Calculated properties

formula, space group, case, method, atomic volume [Å3/atom]
Co2FeMnNi4, #25, -, SevenNet-0 (machine-learned potential), 11.2
LaFeSi3, I4mm, -3% uniaxial strain along [110], PBEsol, 16.4